At the LDA level, a two-dimensional crystal of In3GaTeSe3 (No. 6) (2-layer) (remark: doubtful) shows an electron affinity χ of 4.49 eV. At the MS1 level, the (100) HgZn2Te3 surface (No. 119) (t_film = 8.8 Å) shows an electron affinity χ of 3.78 eV.